First-principles data

Within Boltzmann equation in the hybrid HSE06, GeB2O5 in C2 (temperature: 300) is found to have a HSE06-BTE ⟨κl⟩ at room temperature of 29.01 W/mK, a phonon thermal conductivity κph at room temperature in the direction of poorest heat conduction, calculated with HSE06 of 19.9 W/mK, a highest-to-lowest directional ratio of lattice thermal conductivity κl at room temperature obtained by solving the BTE with HSE06 of 1.76, an average phonon broadening relative to mode frequency at room temperature from the BTE with the HSE06 hybrid functional of 0.60 % and an off-diagonal fraction κOD/κL at room temperature from phonon Boltzmann transport at the HSE06 level of 0.72 %.
Within r²SCAN, CaYTe2 in P4/nmm is found to have a bulk modulus of 52 GPa.
Zr3Ti2NbO in Fd-3m was studied in r²SCAN, where its shear modulus of elasticity equals 52 GPa and its modulus of elasticity equals 139 GPa.
CuSi2BP4 in I-42m was studied in HSE06+D3, where its calculated minimum direct energy gap equals 1.48 eV and its density ρ equals 3.40 g/cm^3.